Simulation summary

orthorhombic Hg2SeTe (space group I2_12_12_1) by hybrid DFT (HSE06) (remark: doubtful: it includes the strain energy of another functional's geometry) → energy relative to the P-4m2 ordering with 33% unlike pairs -1.970 meV/atom